Computed values

r2SCAN+rVV10 gives La4O4Te3I4 (P2) a net magnetic moment μ of 0.00 Bohr magnetons per atom.

DFT-PBE gives KV2O4 (C2/m, No. 12) a net magnetic moment μ of 0.43 Bohr magnetons per atom.

optB86b-vdW predicts that AlSbO3 (R-3, No. 148) has a net magnetic moment μ of 0.00 Bohr magnetons per atom.

DFT-HSE06 gives CsKMg2F6 (Fm-3m) a net magnetic moment μ of 0.00 Bohr magnetons per atom.

r2SCAN+rVV10 gives CsInSnTe4 (I-4, No. 82) a net magnetic moment μ of 0.00 Bohr magnetons per atom.

DFT-r2SCAN predicts that CeMgRe2B8 (Amm2, No. 38) has a net magnetic moment μ of 0.00 Bohr magnetons per atom.

r2SCAN+U predicts that BeCoF4 (I-4, No. 82) (remark: the magnetic order is undecided) has a net magnetic moment μ of 0.50 Bohr magnetons per atom.

DFT-r2SCAN predicts that LiZn3 (Pm-3m, No. 221) has a net magnetic moment μ of 0.00 Bohr magnetons per atom.

DFT-r2SCAN predicts that ScCoBe (Cmcm, No. 63) has a net magnetic moment μ of 0.33 Bohr magnetons per atom.

DFT-r2SCAN predicts that Yb3AgIn2 (P-3m1, No. 164) has a net magnetic moment μ of 0.00 Bohr magnetons per atom.

DFT-r2SCAN gives BaSrAuBi (F-43m, No. 216) a net magnetic moment μ of 0.00 Bohr magnetons per atom.

r2SCAN+U predicts that Mn2TiO4 (I-42d) has a net magnetic moment μ of 0.00 Bohr magnetons per atom. Experimentally, Mn2TiO4 (spinel, Fd-3m) has a saturation moment per atom of 0.0643 μB.

DFT-r2SCAN predicts that Li3Ba2Mn3As5 (I-4m2, No. 119) has a net magnetic moment μ of 1.00 Bohr magnetons per atom.

DFT-r2SCAN predicts that NaPd2Zn3 (P6/mmm, No. 191) has a net magnetic moment μ of 0.00 Bohr magnetons per atom.

DFT-r2SCAN predicts that CoIr4Al5 (R-3m, No. 166) has a net magnetic moment μ of 0.00 Bohr magnetons per atom.

DFT-r2SCAN predicts that NaHfOsH6 (F-43m, No. 216) has a net magnetic moment μ of 0.09 Bohr magnetons per atom.